Q: What does r2SCAN give for a Zn atom (bonded to 4 O; 2.56 Å from the defect) at interstitial H (charge +1; as a hydroxyl; nearest metals Ga at 2.5 Å, Zn at 2.6 Å, Zn at 2.6 Å, Zn at 2.7 Å and Zn at 2.7 Å) in a-In–Ga–Zn–O with cation ratio In:Ga:Zn = 1:3:2 (remark: not checked against measurements; a learned potential made the glass; without the cell's charged background, about 0.2 eV higher per unit of positive charge; with the core hole its sign may differ)?
A: The initial-state chemical shift of the Zn 1s binding energy from its mean in the defect-free film is 0.41 eV and the initial-state chemical shift of the Zn 1s XPS binding energy from the same atom's defect-free value is 0.41 eV.

Q: What does PBEsol give for ZrO₂ + 6.25 at.% Li (cation basis), orthorhombic Pbca, antipolar, with 4.69% of O sites empty to balance the dopant charge (stress-free, Zr₃₀Li₂O₆₁ SQS supercell, one configuration) (remark: not checked against measurements)?
A: The energy above the monoclinic phase is 43.8 meV per formula unit.

Q: What does harmonic transition-state theory on RPBE//rev-vdW-DF2 give for the reaction CH* → C* + H* on Mo(111)?
A: The log10 of the forward rate coefficient in s⁻¹ at 200 °C is 6.3, the log10 of the forward rate coefficient in s⁻¹ at 300 °C is 7.5, the log10 of the forward rate coefficient in s⁻¹ at 400 °C is 8.4 and the base-10 logarithm of the per-site reverse rate constant in s⁻¹ at 300 °C and unit coverages is 6.8.

Q: What does r2SCAN give for an O vacancy (charge +1; the missing O was bonded to 1 In, 1 Ga and 1 Zn; nearest metals Ga at 1.6 Å, Zn at 1.8 Å, In at 2.0 Å, Zn at 3.4 Å and In at 3.4 Å) in amorphous phase of InGaZnO₄ (3 K/ps quench) (remark: not checked against measurements; a learned potential made the glass; this form is never the stable one in HSE06)?
A: The root-mean-square width of the entire electron spin resonance spectrum arising from indium, gallium and hydrogen hyperfine interactions is 245.2 mT, the overall ESR hyperfine broadening from In, Ga and H nuclei (standard deviation σ, single dominant nucleus excluded) is 31.8 mT and the spin participation ratio (as a fraction of a cell of about 170 atoms) is 0.060.

Task: estimate the ωB97M-V/SMD//B3LYP-D4 result for the HF-induced splitting of the Si–N bond in a water-solvated silicon nitride cluster (Si(OH)₃-NHSiF₃) (3 additional explicit water molecules, 1 M etchant, associative mechanism) (remark: this method missed its lab check).
Answer: ΔEel(separated reactants → reactant complex) -35.4 kJ/mol, electronic energy ΔE of transition state 1 (2 hydrogen transfers and Si–F bond formation) referenced to the free reactants -12.4 kJ/mol, ΔEel (separated reactants → INT1 adduct) -48.7 kJ/mol, electronic energy ΔE of the second TS (transfer of H) measured from the separated reactants -26.2 kJ/mol, electronic energy of the second intermediate (adduct) relative to the isolated reactants -62.5 kJ/mol and ΔEel of the Si–N bond-breaking transition state TS3 vs. separated reactants -61.6 kJ/mol

Q: What does PBEsol ΔSCF on r2SCAN geometries give for V_O in A-La₂O₃ (charge +2, on the O site with 4 La at 2.37 to 2.45 Å, atom: O with 6 La at 2.54 to 3.02 Å, 2.8 Å from the defect) (remark: such values missed their lab check)?
A: The O 1s binding energy shift with respect to the corresponding site in the pristine bulk is 0.29 eV and the O 1s XPS chemical shift vs. the mean of all oxygen sites in the defect-free crystal is 0.03 eV.

Task: estimate the transition-state theory on HSE06-D3(BJ)//r2SCAN+rVV10 result for the reaction C4H9S* → C4H8 + S* + H* at a full inhibitor layer of butanethiol (bound by BuSH + OH* → C4H9S* + H2O; 3.3 per nm²) on amorphous HfO₂ surface bearing 6.7 OH groups per nm² (1.19 nm² of surface per supercell) (remark: r2SCAN+rVV10 missed its lab check on layers' densities and losses; one patch of a glass that a learned potential made; with estimated vibrations).
Answer: decadic logarithm of the rate constant for the forward step in s⁻¹ at 250 °C -7.7

Task: estimate the transition-state theory on r2SCAN+rVV10 result for the reaction W(CO)6 → W(CO)5* + CO (neutral ligand's displacement) on α-cristobalite SiO₂(101) terminated by 4.9 non-geminal single silanol groups per nm² (slab model with a 1.63 nm² lateral cell) (remark: not checked against measurements).
Answer: log k (base 10, s⁻¹) referenced to the adsorbed state, T = 300 °C -0.4 and log k (base 10, s⁻¹) referenced to the adsorbed state, T = 400 °C 1.6

Task: estimate the HSE06 on r2SCAN+rVV10 geometries result for Pca2₁ HfO₂ with 3.12% Ca on cation sites, compensated by vacancies on 1.56% of O sites (-1% biaxial strain relative to the polar phase's (111) plane, lowest-energy orientation for this phase, one Hf₃₁CaO₆₃ SQS cell) (remark: not checked against measurements).
Answer: calculated band gap Eg (counting any defect levels) 5.2 eV

Task: estimate the r2SCAN result for the C_O-Zn_Ga complex in β-Ga₂O₃ (charge +3, at a 4-fold site of Ga and a 3-fold site of O, C1 symmetry, local vibrational mode: the 3rd highest of 3, mostly of atoms other than the defect's C) (remark: its lab check passed, but had no case like this).
Answer: harmonic vibrational frequency 1067 cm^-1

Q: What does ωB97M-V//ωB97X-D3(BJ) give for the process MnF₃(g) + e⁻ → MnF₂(g) + F⁺(g) + 2e⁻ (remark: not checked against measurements)?
A: The thermodynamic threshold energy at 0 K is 20.58 eV.

Q: What does RPBE//rev-vdW-DF2 give for CH₃C(CH₂)CH₃(ads) on RhAl(110) with Al/Rh termination (remark: the same calculation in rev-vdW-DF2 missed its lab check)?
A: The adsorption energy, with more negative values meaning stronger binding is 0.10 eV and the formation energy with CH₄(g) and H₂(g) as reference states is 3.78 eV.

Q: What does r2SCAN+rVV10 give for polar orthorhombic ZrO₂ whose cation sites are 6.25% Gd and 3.12% Si, with 1.56% of the O sites vacant to compensate (no applied stress, one quasirandom Zr₂₉Gd₂SiO₆₃ supercell, single-domain homogeneous reversal by way of the T phase (P4_2/nmc)) (remark: this method missed its lab check; real films switch at far lower fields)?
A: The intrinsic coercive field from the maximum slope of the switching path, forward is 9.6 MV/cm and the backward-switching intrinsic Ec, from the steepest gradient of the energy–polarization path is 6.1 MV/cm.

Q: What does optB88-vdW//rev-vdW-DF2 give for Al(iPr-amd)(C2H5)2 adsorbed on Al/Co-terminated CoAl(110) (iPr-amd: N,N'-diisopropylacetamidinate) (remark: the same calculation in rev-vdW-DF2 missed its lab check; some starts fell apart, so it may be short-lived)?
A: The adsorption energy, with more negative values meaning stronger binding is -1.46 eV and the formation energy w.r.t. Al(s) + CH₄(g) + NH₃(g) + H₂(g) is 6.40 eV.

Task: estimate the PBE0-D3(BJ)//ωB97X-D3(BJ) result for the reactant complex of the gas-phase abstraction Ni(tmeda)Cl2 + OH → Ni(CH3N(CH3)CH2CHN(CH3)CH3)Cl2 + H2O (doublet; tmeda: tetramethylethylenediamine) (remark: not checked against measurements; spin-contaminated).
Answer: H − H(separated reactants) at 298 K -98.8 kJ/mol

Q: What does ωB97M-V//r2SCAN+rVV10 give for Si(OEt)4 adsorbed on amorphous Al2O3 with 7.2 OH per nm² (coverage 0.45 per nm², intact) (remark: not checked against measurements; one small patch, and a learned potential made the glass; the surface is metastable, as it has a lower form)?
A: The Ead (negative values indicate attraction to the surface) is -1.71 eV.

Q: What does PBEsol ΔSCF on r2SCAN+rVV10 geometries give for a Cl atom (bonded to 3 Ir of the surface) of adsorbed atomic Cl on pristine iridium (111) substrate (adsorbed at an areal density of 0.98/nm²)?
A: The binding energy Eb of the chlorine 2p3/2 level with respect to the Fermi energy after calibration to one experimental line is 198.96 eV.

Q: What does HISS give for V_Ga in GaN (spin magnetic moments of 3 and 2 μB in charge states 0 and -1, respectively) (remark: the spin is unsure; this method missed its lab check)?
A: The acceptor ionization energy (0/−1) is 1.84 eV and the (0/−1) charge transition level below the CBM is 2.22 eV.

Q: What does HSE06 ΔSCF on r2SCAN geometries give for a Ga atom (with a share of the trapped electrons; neighbours O at 1.87, 1.89 and 1.97 Å; nearest metal Ga at 2.38 Å; 3.97 Å from the defect) at interstitial H (charge -1; as a hydroxyl; nearest metals Ga at 2.4 Å, Ga at 2.4 Å, Ga at 2.5 Å, Ga at 2.5 Å and Ga at 2.6 Å) in amorphous ternary oxide containing gallium and zinc in a mole ratio of 2 to 1 (remark: not checked against measurements; a learned potential made the glass; metals trap two of the electrons, and in HSE06 such forms are almost never as stable as charge +1; without the cell's charged background, about 0.2 eV higher per unit of positive charge)?
A: The core-electron binding energy shift ΔCEBE of Ga 2p from the Ga mean in the defect-free film is -0.46 eV.

Task: estimate the one-shot HSE06 on r2SCAN+rVV10 orbitals and geometries result for a freestanding ZrO₂ membrane with (101) faces and 7 cation layers, derived from the centrosymmetric Pbcn polymorph (Miller indices referred to a 5.0 × 5.6 × 5.2 Å cell, clean surface) (remark: not checked against measurements; the Pbcn crystal isn't quite a minimum).
Answer: surface energy per unit area (mean of both faces) 1.5 J m⁻² and ΔE vs. bulk monoclinic (P21/c) 639.9 meV per cation

Task: estimate the ωB97M-V//ωB97X-D3(BJ) result for the process TiBr₃(g) + e⁻ → TiBr₂(g) + Br⁺(g) + 2e⁻ (remark: not checked against measurements).
Answer: thermodynamic threshold energy at 0 K 15.26 eV

Q: What does r2SCAN give for InP (F-43m) (under a constant hydrostatic pressure of 4 GPa, in tension along [100], other stresses relaxed, stress and strain counted from the hydrostatic state) (remark: not checked against measurements; approximate; only a few wavevectors were tested)?
A: The Cauchy stress at the first lattice instability (elastic type) is 20.2 GPa and the engineering strain at which the crystal first becomes unstable in tension is 25.0 %.

Q: What does rev-vdW-DF2//r2SCAN+rVV10 give for the reaction Ru(EtCp)2 → C14H17Ru* + H* (by C-H scission; Ru(EtCp)2 = bis(ethylcyclopentadienyl)ruthenium) at a full inhibitor layer of HCOOH (bound by HCOOH → CHO2* + ½ H2; 6.7 per nm²), less one molecule per cell, on clean (111) surface of copper (1.48 nm² of surface per supercell) (remark: not checked against measurements)?
A: The final-state energy with products adsorbed, relative to reactants at infinite separation is 0.84 eV.

Q: What does r2SCAN give for Ru dissolved interstitially in low-k organosilicate glass (SiCOH) with two CH3 groups for every three Si (net charge 0, mean of per-cell minimum-energy sites) (remark: the glass is a bond-switching model)?
A: The Bader charge of Ru is 0.23 e and the net magnetic moment (spin) is 0 μB.

Q: What does PBEsol ΔSCF on r2SCAN+rVV10 geometries give for a surface W atom (bonded to 10 W, and to O of the adsorbate; 0.3 Å above the adsorbate-free surface's top heavy atom) beside reacted Si(OEt)4 (split into C6H15O3Si (on W) and C2H5O (on W)) on pristine tungsten (110) substrate (adsorbed at an areal density of 0.88/nm²) (remark: its lab check passed, but had no case like this; other products may be lower)?
A: The binding energy Eb of the tungsten 4f7/2 level with respect to the Fermi energy after calibration to one experimental line is 31.83 eV and the W 4f7/2 BE shift from the substrate signal is 0.44 eV.

Q: What does r2SCAN+rVV10 give for one N2 molecule in Si₄₂C₁₀O₆₄ model of amorphous silicon oxycarbide containing 9 at.% carbon and no hydrogen (most favorable site in one cell, center to nearest glass atom 3.24 Å before insertion, shortest contact after insertion 3.20 Å for N–O, no thermal motion) (remark: the glass is a bond-switching model; for the intact gas, which may also react with the glass)?
A: The molecular Bader charge is 0.00 e, the bond length r of the molecule is 1.112 Å, the maximum atomic displacement of the glass is 0.02 Å and the glass strain energy is 0.00 eV.

Q: What does PBEsol ΔSCF on r2SCAN+rVV10 geometries give for a Si atom (in Cl5Si2; bonded to 3 Cl and Si) of the adsorbed product of the step Si-H* + Si2Cl6 → Si-Si(SiCl3)Cl2* + HCl (SiCl3 = trichlorosilyl) on H-terminated Si(100)-(2×1) (one H per dimer atom) (adsorbed at an areal density of 0.85/nm²) (remark: its lab check passed, but had no case like this; the product may have lower forms)?
A: The Si 2p3/2 binding energy (referenced to the vacuum level of the adsorbate-free surface, calibrated to one measured line) is 107.27 eV and the Si 2p3/2 BE shift from the substrate signal is 3.28 eV.

Task: estimate the r2SCAN+rVV10 result for the ligand transfer O* + COCl2 → O-COCl* + Cl*, which hands Cl to a top Mo atom (originally bonded to 6 O) on bare (010) face of alpha-phase MoO₃ (periodic surface cell, 1.29 nm² in area) (remark: the slab may be too thin).
Answer: zero-point vibrational energy correction to the barrier from the adsorbed state -0.03 eV, difference in zero-point vibrational energy between the transition state and the separated reactants -0.01 eV, ZPE correction to the adsorption energy before reaction 0.02 eV and zero-point energy correction to the reaction energy, from separated reactants to product 0.05 eV

Task: estimate the r2SCAN+rVV10 result for tetragonal Hf₀.₅Zr₀.₅O₂ (P42/nmc) with cation sites 3.12% occupied by Si and O sites 3.12% vacant, uncompensated (stress-free, Zr₁₆Hf₁₅SiO₆₂ SQS supercell, one configuration) (remark: not checked against measurements).
Answer: BH 190 GPa and Hill-averaged shear modulus 58 GPa

Task: estimate the optB88-vdW//rev-vdW-DF2 result for the decomposition of surface-bound Al(C₂H₅)I₂ to surface-bound AlI₂ and C₂H₅ on aluminum-terminated Al₃Ta(110) (remark: the same calculation in rev-vdW-DF2 missed its lab check).
Answer: Ea from the adsorbed reactant 0.77 eV and Ea,app (from the gas-phase reactant) -1.47 eV

Task: estimate the r2SCAN with semicore states result for a Ga atom (bonded to 5 O at 1.80 to 2.34 Å) in a-In–Ga–Zn–O with cation ratio In:Ga:Zn = 1:3:6 (sample 1, generated by quenching, no defect introduced) (remark: such values missed their lab check; a learned potential made the glass).
Answer: NQCC C_Q for Ga-71 25.1 MHz

Task: estimate the ωB97M-V/SMD//B3LYP-D4 with no outer waters result for the aqueous conversion of [Sr(C2O4)(H2O)6] (square antiprismatic, singlet, ligand bound by 2 carboxyl O) to [Sr(C2O4)(H2O)6] (capped octahedral, singlet, ligand bound by 1 carboxyl O) (ligand, in any protonation state: oxalate) (remark: not checked against measurements).
Answer: standard Gibbs energy change (ΔG°, 25 °C) 13.8 kJ/mol